Zr substituting for Ir at the Σ5 (310)[001] symmetric tilt grain boundary in CsCl-type IrAl, one solute atom per 0.85 nm² | DFT (PBEsol) (remark: not checked against measurements) | minimum segregation energy over all sites, relative to a substitutional site in bulk IrAl (negative if bound) -2.71 eV